Simulation summary

| Compound | Space group | Case | Functional | Remark | Result |
|---|---|---|---|---|---|
| AgNO3 phase II | - | (010) face | r2SCAN+rVV10 | - | E_surf 0.46 J/m² |
| rhombohedral RuAl3O6 | R32 | (10-17) face | DFT-r2SCAN | may be polar | E_surf 2.21 J/m² |
| La2OTe2 | Ibam | - | DFT-r2SCAN | - | bulk modulus K 60 GPa |
| triclinic Fe3Ba3N5 | P-1 | - | DFT-r2SCAN | - | volume per atom 16.9 Å³/atom |